Computed values

When the (102) surface of LuNi2Si2 in I4/mmm (nonmagnetic calculation) is calculated with r2SCAN meta-GGA, the work function φ is 4.1 eV.

When the (100) surface of MgIr4B4 in P42/n is calculated with r2SCAN meta-GGA, the work function φ is 4.5 eV.

We ran r2SCAN meta-GGA on the (01-12) surface of LuBiO2 in R-3m and found that its work function φ is 3.5 eV.

When the (102) surface of Y2Ru5Ga9 in I4/mmm is calculated with r2SCAN meta-GGA, the work function φ is 4.4 eV.

We ran r2SCAN meta-GGA on the (111) surface of FeIr5 in Cmmm and found that its work function φ is 4.9 eV.

When the (103) surface of La3Pd4Ge4 in Immm is calculated with r2SCAN meta-GGA, the work function φ is 3.1 eV.

We ran r²SCAN+rVV10 on the (221) surface of Cr3Si-type Nb3Al and found that its work function φ is 4.0 eV.

We ran r2SCAN meta-GGA on the (103) surface of CaPd5Ge2 in Immm and found that its work function φ is 4.3 eV.

We ran r2SCAN meta-GGA on the (213) surface of TaIr2Zn in I4/mmm and found that its work function φ is 4.7 eV.

We ran RPBE on the (11-20) surface of CsMo6Te7 in R-3 and found that its work function φ is 4.5 eV.

When the (11-1) surface of HfIr in P21/m is calculated with r2SCAN meta-GGA, the work function φ is 4.2 eV.

We ran r2SCAN meta-GGA on the (101) surface of Ti3CO in C2/c and found that its work function φ is 3.4 eV.